HSE gives Pd on Al's site in wurtzite AlN (P63mc) (charge -3) (remark: from a small supercell, whose images affect the defect strongly; rough, as an atom is too loosely held to be harmonic) a smallest eigenvalue of the on-site force-constant matrix of Pd of 2.8 eV/Å², a Pd self-force constant in the principal direction of intermediate stiffness of 4.1 eV/Å² and a maximum principal value of the onsite force-constant tensor Φ$_{ii}$ of the palladium atom of 9.8 eV/Å².